First-principles data

Compound & Space group & Method & Result \\
\hline
ScKO2 & P63/mmc & r2SCAN + SOC & spin-orbit-induced spin splitting in the valence band 0.00 meV; coefficient α of the SOC-induced valence-band spin splitting 0.00 eV Å; spin-orbit-induced spin splitting in the conduction band 0.00 meV; spin-splitting coefficient α_CB 0.00 eV Å \\
Bi2SrBa3O9 & P-3m1 & r2SCAN + SOC & spin-orbit-induced spin splitting in the valence band 0.00 meV; coefficient α of the SOC-induced valence-band spin splitting 0.00 eV Å; spin-orbit-induced spin splitting in the conduction band 0.00 meV; spin-splitting coefficient α_CB 0.00 eV Å \\
Li2PbF6 & P-31m & r2SCAN + SOC & spin-orbit-induced spin splitting in the valence band 0.00 meV; coefficient α of the SOC-induced valence-band spin splitting 0.00 eV Å; spin-orbit-induced spin splitting in the conduction band 0.00 meV; spin-splitting coefficient α_CB 0.00 eV Å \\
AlLiK2H6 & R-3m & r2SCAN + SOC & spin-orbit-induced spin splitting in the valence band 0.00 meV; coefficient α of the SOC-induced valence-band spin splitting 0.00 eV Å; spin-orbit-induced spin splitting in the conduction band 0.00 meV; spin-splitting coefficient α_CB 0.00 eV Å \\
C6H2KN3O7 & P21/m & r2SCAN + SOC & spin-orbit-induced spin splitting in the valence band 0.00 meV; coefficient α of the SOC-induced valence-band spin splitting 0.00 eV Å; spin-orbit-induced spin splitting in the conduction band 0.00 meV; spin-splitting coefficient α_CB 0.00 eV Å \\
Na2S & Pnma & r2SCAN + SOC & spin-orbit-induced spin splitting in the valence band 0.00 meV; coefficient α of the SOC-induced valence-band spin splitting 0.00 eV Å; spin-orbit-induced spin splitting in the conduction band 0.00 meV; spin-splitting coefficient α_CB 0.00 eV Å \\
Bi2Ge3S6 & C2/m & r2SCAN + SOC & spin-orbit-induced spin splitting in the valence band 0.00 meV; coefficient α of the SOC-induced valence-band spin splitting 0.00 eV Å; spin-orbit-induced spin splitting in the conduction band 0.00 meV; spin-splitting coefficient α_CB 0.00 eV Å \\
C2H10CdCl4N2 & P21/c & r2SCAN + SOC & spin-orbit-induced spin splitting in the valence band 0.00 meV; coefficient α of the SOC-induced valence-band spin splitting 0.00 eV Å; spin-orbit-induced spin splitting in the conduction band 0.00 meV; spin-splitting coefficient α_CB 0.00 eV Å \\
KGe & I41/acd & r2SCAN + SOC & spin-orbit-induced spin splitting in the valence band 0.00 meV; coefficient α of the SOC-induced valence-band spin splitting 0.00 eV Å; spin-orbit-induced spin splitting in the conduction band 0.00 meV; spin-splitting coefficient α_CB 0.00 eV Å \\
HfBa2P2N6 & R-3m & r2SCAN + SOC & spin-orbit-induced spin splitting in the valence band 0.00 meV; coefficient α of the SOC-induced valence-band spin splitting 0.00 eV Å; spin-orbit-induced spin splitting in the conduction band 0.00 meV; spin-splitting coefficient α_CB 0.00 eV Å \\
Y3Ba4F17 & P1 & r2SCAN + SOC & spin-orbit-induced spin splitting in the valence band 0.00 meV; spin-orbit-induced spin splitting in the conduction band 0.00 meV \\
C4H3KN2O2S & P2/c & r2SCAN + SOC & spin-orbit-induced spin splitting in the valence band 0.00 meV; coefficient α of the SOC-induced valence-band spin splitting 0.00 eV Å; spin-orbit-induced spin splitting in the conduction band 0.00 meV; spin-splitting coefficient α_CB 0.00 eV Å \\